Simulation summary

[GGA-PBEsol] sodium- and aluminum-codoped wurtzite ZnO, with 4.17% and 4.17% of cation sites occupied, respectively, 0 GPa, Zn44Na2Al2O48 quasirandom supercell, single configuration (remark: not checked against measurements): static permittivity perpendicular to c (at fixed strain) = 9.59, static permittivity along c (at fixed strain) = 10.49
[HSE06 hybrid DFT] wurtzite ZnO with Mg on 75% of the cation sites, stress-free, one quasi-random Mg36Zn12O48 cell (remark: not checked against measurements): static permittivity perpendicular to c (at fixed strain) = 5.91, static permittivity along c (at fixed strain) = 7.14
[r²SCAN+rVV10] zinc- and tin-codoped wurtzite AlN, with 4.17% and 4.17% of cation sites occupied, respectively, 0 GPa, Al44Zn2Sn2N48 quasirandom supercell, single configuration: static permittivity perpendicular to c (at fixed strain) = 8.06, static permittivity along c (at fixed strain) = 9.50
[HSE06 hybrid DFT] magnesium- and germanium-codoped wurtzite AlN, with 8.33% and 8.33% of cation sites occupied, respectively, 0 GPa, Al40Mg4Ge4N48 quasirandom supercell, single configuration: static permittivity perpendicular to c (at fixed strain) = 7.95, static permittivity along c (at fixed strain) = 9.34
[GGA-PBEsol] zinc- and hafnium-codoped wurtzite GaN, with 16.7% and 16.7% of cation sites occupied, respectively, 0 GPa, Ga32Zn8Hf8N48 quasirandom supercell, single configuration (remark: not checked against measurements): static permittivity perpendicular to c (at fixed strain) = 11.40, static permittivity along c (at fixed strain) = 14.26
[GGA-PBEsol] wz-GaN with a cation-site Y concentration of 33.3%, (0001) film, equibiaxial strain +2%, one SQS realization, cell contents Ga32Y16N48 (remark: not checked against measurements): static permittivity perpendicular to c (at fixed strain) = 12.79, static permittivity along c (at fixed strain) = 17.56
[r²SCAN+rVV10] wz-Al0.75Sc0.25N with a cation-site Ga concentration of 16.7%, (0001) film, equibiaxial strain -3%, one SQS realization, cell contents Al28Sc12Ga8N48 (remark: not checked against measurements): static permittivity perpendicular to c (at fixed strain) = 9.04, static permittivity along c (at fixed strain) = 10.70
[GGA-PBEsol] calcium- and zirconium-codoped wurtzite AlN, with 16.7% and 16.7% of cation sites occupied, respectively, (0001) film, equibiaxial strain -3%, one SQS realization, cell contents Al32Ca8Zr8N48 (remark: not checked against measurements): static permittivity perpendicular to c (at fixed strain) = 10.91, static permittivity along c (at fixed strain) = 12.69
[DFT-LDA] wz-Ga0.75Sc0.25N with a cation-site Lu concentration of 2.08%, 0 GPa, Ga35Sc12LuN48 quasirandom supercell, single configuration (remark: not checked against measurements): static permittivity perpendicular to c (at fixed strain) = 10.73, static permittivity along c (at fixed strain) = 13.01
[r²SCAN+rVV10] In-doped wurtzite AlN with In on 16.7% of cation sites, confined to alternate (0001) planes, fully relaxed Al40In8N48 supercell: static permittivity perpendicular to c (at fixed strain) = 8.44, static permittivity along c (at fixed strain) = 9.61
[GGA-PBEsol] wz-GaN with a cation-site Lu concentration of 33.3%, (0001) film, equibiaxial strain -2%, one SQS realization, cell contents Ga32Lu16N48 (remark: not checked against measurements): static permittivity perpendicular to c (at fixed strain) = 10.72, static permittivity along c (at fixed strain) = 12.53
[r²SCAN+rVV10] wz-GaN with a cation-site In concentration of 16.7%, (0001) film, equibiaxial strain 0%, one SQS realization, cell contents Ga40In8N48 (remark: not checked against measurements): static permittivity perpendicular to c (at fixed strain) = 10.10, static permittivity along c (at fixed strain) = 11.20
[GGA-PBEsol] wz-GaN with a cation-site La concentration of 33.3%, (0001) film, equibiaxial strain -2%, one SQS realization, cell contents Ga32La16N48 (remark: not checked against measurements): static permittivity perpendicular to c (at fixed strain) = 18.30, static permittivity along c (at fixed strain) = 20.42
[r2SCAN meta-GGA] wz-GaN with a cation-site Sc concentration of 50%, (0001) film, equibiaxial strain -3%, one SQS realization, cell contents Ga24Sc24N48 (remark: not checked against measurements): static permittivity perpendicular to c (at fixed strain) = 10.74, static permittivity along c (at fixed strain) = 12.79
[r²SCAN+rVV10] beryllium- and titanium-codoped wurtzite AlN, with 16.7% and 16.7% of cation sites occupied, respectively, 0 GPa, Al32Be8Ti8N48 quasirandom supercell, single configuration: static permittivity perpendicular to c (at fixed strain) = 10.23, static permittivity along c (at fixed strain) = 13.95
[r2SCAN meta-GGA] magnesium- and zirconium-codoped wurtzite AlN, with 16.7% and 16.7% of cation sites occupied, respectively, (0001) film, equibiaxial strain 0%, one SQS realization, cell contents Al32Mg8Zr8N48 (remark: not checked against measurements): static permittivity perpendicular to c (at fixed strain) = 9.47, static permittivity along c (at fixed strain) = 12.78